Computed values

Q: What does r²SCAN+rVV10 give for Cs<sub>2</sub>Ba<sub>2</sub>O<sub>3</sub> (space group P2<sub>1</sub>/c, #14)?
A: The formation energy from the elements is -2.09 eV atom⁻¹.

Task: estimate the HSE06 with spin-orbit coupling result for Tl<sub>2</sub>Ag<sub>2</sub>GeTe<sub>4</sub> (space group P2/c, #13).
Answer: calculated band gap 0.00 eV

Q: What does r²SCAN+rVV10 give for Ba(H<sub>2</sub>Se)(SeH)<sub>2</sub> (space group Pmc2<sub>1</sub>, #26)?
A: The G is 9 GPa and the Young's modulus of elasticity is 24 GPa.

Q: What does r²SCANh give for Cr<sub>2</sub>SiO<sub>4</sub> (space group Fddd, #70)?
A: The calculated band gap is 3.54 eV.